Simulation summary

cobalt disilicide (No. 225), phosphorus in an interstitial position, P on the Co site with the host atom pushed off it, p(PH3) = p(H2) = 1 bar, assuming no compound formation | DFT-r2SCAN (remark: not checked against measurements) | log10 of the phosphorus solubility (atoms per host atom) at 100 °C: -14.0 | log10 of the phosphorus solubility (atoms per host atom) at 400 °C: -7.3 | log10 of the phosphorus solubility (atoms per host atom) at 800 °C: -4.0
monoclinic HfO2(010) between Mo(110) electrodes, O atom (bonded to 3 Hf at 2.06 to 2.08 Å; 2.5 Å from the defect's centre; 3.5 Å into the monoclinic HfO2(010) from the electrode's outer plane) at an O vacancy (4.0 Å into the monoclinic HfO2(010) from the electrode's outer plane) in a stack | PBEsol ΔSCF on r2SCAN geometries (remark: atoms' shifts narrowly missed their lab check; one small model of the interface) | O 1s BE shift vs. the same atom without the defect: -0.05 eV | initial-state part of the defect-induced O 1s BE shift (same atom, with vs. without the defect): 0.07 eV | final-state component of the O 1s CLS vs. the same atom in the defect-free cell: -0.12 eV
FE o-phase ZrO2 (Pca2_1) containing clusters of adjacent substitutional Al atoms (12.5% of cations) and compensating O vacancies (3.12% of O sites), fully relaxed (zero stress), Zr28Al4O62 supercell, single ferroelectric domain, Voigt axes 1 ∥ long lattice vector and 3 ∥ P counted from fluorite | r2SCAN+rVV10 (remark: not checked against measurements) | elastic constant C11: 276 GPa | elastic constant C22: 336 GPa | elastic constant C33: 349 GPa | elastic constant C23: 94 GPa | elastic constant C13: 68 GPa | elastic constant C12: 98 GPa
titanium (No. 194), non-close-packed step running along [1-100] on the (0001) surface, average of the two alternating single-layer steps on the unreconstructed stepped (11-27) surface with 5.1 Å wide terraces | DFT-PBEsol (remark: the same calculation in r2SCAN+rVV10 missed its lab check) | step formation energy E_step per unit cell along the step: 560 meV | step energy per unit length: 111.5 meV/Å
As at the coincidence interface of Mo(001) with TiN(001), substituting on the most open Mo site, one solute atom per 0.79 nm², matched at 8:9 surface cells, rotated by 45°, TiN strained by -0.7% and -0.7% | DFT-r2SCAN (remark: not checked against measurements; an idealized interface, with no sites tried inside the TiN) | ΔE_seg (bulk Mo substitutional reference, negative = exothermic segregation): 0.14 eV
amorphous In-Ga-Zn-O (In:Ga:Zn = 2:1:3), In atom (bonded to 6 O; 3.85 Å from the defect) at an O vacancy (charge +2; the missing O was bonded to 2 In and 1 Zn; nearest metals In at 2.3 Å, In at 2.5 Å, Zn at 2.8 Å, Ga at 2.9 Å and Ga at 3.0 Å) | DFT-r2SCAN (remark: not checked against measurements; a learned potential made the glass; without the cell's charged background, about 0.2 eV higher per unit of positive charge; with the core hole its sign may differ) | initial-state In 1s core-level binding energy shift relative to the In average in the defect-free film: -0.13 eV | initial-state ΔBE(In 1s) vs. the same atom without the defect: -0.37 eV
Ge vacancy near the SiO2/Si0.5Ge0.5(001) interface (Si0.5Ge0.5 strained to Si), 2.0 Å from interface 2 on the Si0.5Ge0.5 side, at a site with 1 Ge and 3 Si nearest neighbours | TASK (remark: one site in one model; one charge is only metastable; the defect moves or rebonds away from this site; includes a wider rearrangement of the stack; not converged with the cell's size; the same calculation in HSE06 missed its lab check) | defect transition level (+2/0) above EV of Si0.5Ge0.5: -0.88 eV | defect transition level (+1/0) above EV of Si0.5Ge0.5: -0.90 eV
1 ML H(fcc)/Ru(0001), C atom (in a molecule with no bond to the surface; bonded to H, O and C) of intact adsorbed benzaldehyde, adsorbate coverage of 0.99 per nm² | RPBE ΔSCF on r2SCAN+rVV10 geometries (remark: not checked against measurements; a charge-transfer final state, so the main line may lie higher) | core-level C 1s binding-energy shift (relative to C bonded to H, O and C in gaseous benzaldehyde, after adding the adsorbate-free surface's work function): -2.40 eV
amorphous Ga-Zn-O with Ga:Zn = 1:5, Zn atom (with a share of the trapped electrons; neighbours O at 2.03, 2.05 and 2.05 Å; nearest metal Zn at 2.54 Å; 1.27 Å from the defect) at an O vacancy (charge 0; the missing O was bonded to 4 Zn; nearest metals Zn at 1.3 Å, Zn at 1.7 Å, Zn at 1.8 Å, Zn at 2.9 Å and Zn at 3.5 Å) | DFT-r2SCAN (remark: a learned potential made the glass) | s-electron gain inside the atomic sphere vs. the same atom with no defect: 0.08
reaction Ni(iPr-dad)2* → Ni(CH3CH(CH3)NCHCHNC(CH3)CH3)(iPr-dad)* + H* on Ni/Si-terminated NiSi(111) precovered with 1.3 N(CH3)2 per nm², 1.54 nm² cell, iPr-dad: 1,4-diisopropyl-1,4-diazabutadiene | rev-vdW-DF2 (remark: this method missed its lab check on clean surfaces' barriers) | Ea from the adsorbed reactant: 0.88 eV | transition-state destabilisation relative to the clean surface, both energies referenced to the gas (positive = less stable): 0.52 eV
elementary step *Zn(C2H5)2 + *WCl5 → *Zn(C2H5)2Cl + *WCl4 on the W(110) surface | optB88-vdW//rev-vdW-DF2 (remark: the same calculation in rev-vdW-DF2 missed its lab check; only an estimate, as no saddle converged; the top lies below the separated reactants or products) | reaction barrier referenced to the separately adsorbed reactants: 0.45 eV
SiO2 (amorphous, Si:OH = 6:1, model formula Si36O75H6), reaction Si-OH + HBr → Si-Br + H2O of one molecule with one Si-OH bond, for a representative 1.61 Å bond between the Si under attack (bound to 4 O) and the leaving-group O (bound to 1 H and 1 Si, bond angle 125°) | r2SCAN+rVV10 (remark: not checked against measurements; the glass is a bond-switching model) | energy of the pre-reaction complex relative to the gas-phase molecule and the bare glass: -0.37 eV
iridium(IV) oxide (No. 136), lanthanum dopant on an iridium site, chemical potentials bounded by the elemental phases or spontaneous vacancy formation, competing compounds not considered | RPBE on r2SCAN geometries (remark: not checked against measurements) | dissolution energy of La from bulk La (Ir-rich): -4.11 eV | dissolution energy of La from bulk La (O-rich): -5.94 eV
the reaction Ru(tmm)(CO)3* → Ru(CH2C(CH)CH2)(CO)3* + H* on Al-terminated RuAl(100) precovered with 22.3 Ru per nm², 1.61 nm² cell, tmm: trimethylenemethane | harmonic transition-state theory on RPBE//rev-vdW-DF2 (remark: the program warned about an electronic state; the search may have missed a lower arrangement of the layer; may be too fast, as any rise to the separated fragments isn't counted) | log10 of the reaction probability per gas-surface collision at 300 °C: 0.0
hafnium(IV) oxide (No. 29), interstitial oxygen, overall spin moment 0 μB when the defect charge is +2, 1 μB when it is +1, metastable arrangement when it is +2 | DFT-HSE06 (remark: one charge is never the lowest (negative U)) | mass-weighted atomic displacement between the relaxed +2 and +1 charge states: 6.07 amu^½ Å | largest shift in atomic position between the relaxed +2 and +1 charge states: 0.67 Å
transition structure for formation of SnH4 and AlH2(CH3) via gas-phase ligand exchange of SnH3(CH3) with AlH3, singlet pathway | ωB97X-D3(BJ) | distance between the Al and C atoms of the bond being made: 2.10 Å | Mayer bond order of the incipient Al···C bond: 0.66
the gas-phase dissociative electron attachment e⁻ + Se(NH2)(NHtBu) → Se(NHtBu)⁻ + NH2 | ωB97M-V//ωB97X-D3(BJ) (remark: not checked against measurements) | reaction threshold energy from thermochemistry at 0 K: 0.85 eV
a-Ga2O3, reaction Ga-O + HF → Ga-F + H-O of one molecule with one Ga-O bond, one site picked for a low TS, d(Ga–O) = 1.79 Å, CN(attacked Ga) = 4 O, CN(leaving O) = 2 Ga, θ(Ga–O–Ga) = 103°, pre-reactive complex | r2SCAN+rVV10 (remark: a learned potential made the glass) | Ga(attacked)–O(leaving) distance: 1.82 Å | Ga–F_mol distance at the attacked Ga: 2.98 Å | distance of the transferred hydrogen atom from the molecule's fluorine atom: 1.01 Å | distance between the leaving O and the transferred H: 1.45 Å
amorphous In-Ga-Zn-O (In:Ga:Zn = 3:2:1), O atom (of a hydroxyl; neighbours Ga at 2.04 Å (which has 5 O), In at 2.23 Å (6 O), In at 2.32 Å (6 O); H at 0.969 Å; 0.97 Å from the defect) at interstitial H (charge -1; as a hydroxyl; nearest metals Ga at 2.5 Å, In at 2.7 Å, In at 2.9 Å, In at 2.9 Å and In at 3.0 Å) | HSE06 on r2SCAN geometries (remark: such values missed their lab check; a learned potential made the glass; it may ionize in a larger cell; metals trap two of the electrons, and in HSE06 such forms are almost never as stable as charge +1; includes a lasting rearrangement of the glass) | ¹⁷O quadrupole coupling constant (C_Q): -6.67 MHz | electric-field-gradient (EFG) asymmetry η: 0.57
tetragonal P42/nmc ZrO2 co-doped with La on 3.12% of cation sites and H on 1.56% of anion sites, cell and ions relaxed to zero stress, single Zr31LaO63H SQS cell | HSE06 on r2SCAN+rVV10 geometries (remark: the same calculation in r2SCAN+rVV10 missed its lab check) | total energy relative to the ferroelectric orthorhombic phase (Pca21): 35.6 meV per formula unit
Si–N bond cleavage in Si(CH3)(NH2)2-NHSiH3 (SiCN cluster model) by HF2⁻ and NH4⁺ in aqueous solution, with 3 extra water molecules treated explicitly, 1 mol L⁻¹ preassembled etchant, via an associative pathway | ωB97M-V/SMD//B3LYP-D4 (remark: this method missed its lab check; probably overstates the barrier, as another protonated group would leave first; another path, with a much lower barrier, may be taken instead; ωB97M-V's Si-N barriers are far below those from measured etch rates) | in vacuo electronic energy contribution to the free energy of activation at 25 °C: 91.3 kJ/mol | continuum solvation correction ΔΔG_solv to the free-energy barrier at 25 °C: -47.2 kJ/mol | ZPE contribution to ΔG‡ at 25 °C: -7.6 kJ/mol | thermal enthalpy term in the activation free energy at 25 °C: -3.5 kJ/mol | entropy correction (-TΔS) to the Gibbs activation energy at 25 °C: 6.1 kJ/mol
vacuum-separated Hf0.5Zr0.5O2 (001) slab containing 6 cation planes and constructed from the non-centrosymmetric orthorhombic structure (space group Pca2_1), polar axis c, Hf and Zr in alternate planes, 1×2 cell, with 2 × (OH⁻ added on the positive face and H⁺ added on the negative face), doped with 1 N for O and 1 F for O per 53 Å² cell, dopants in the outermost cation layer at the polarization's positive face | PBEsol on r2SCAN+rVV10 geometries (remark: not checked against measurements; includes a lasting rearrangement of the host) | energy of solution of N from HF and NH3, releasing H2O: 0.192 eV per N
La diffusion along the Σ11 (113)[1-10] symmetric tilt grain boundary in fcc Rh | RPBE (remark: the same calculation in r2SCAN missed its lab check) | excess energy of La on a substitutional site over the most favorable La configuration there: 0.77 eV | relative stability of the La_Rh–V_Rh pair (energy above the most stable La state there): 0.00 eV
H-covered Ge(100)-(2×1) at 1 ML (one H per dimer atom), reaction Ge-H* + GaMe3 → Ge-Me* + GaHMe2 (ligand's swap with surface hydrogen), slab model with a 1.28 nm² lateral cell | ωB97M-V//r2SCAN+rVV10 (remark: not checked against measurements) | precursor-state adsorption energy before reaction (negative = bound): -0.56 eV | ΔE_rxn from the separated reactants to the separated products: 0.01 eV | reaction energy excluding product desorption (separated reactants to adsorbed products): -0.52 eV | E_des of the gaseous product: 0.53 eV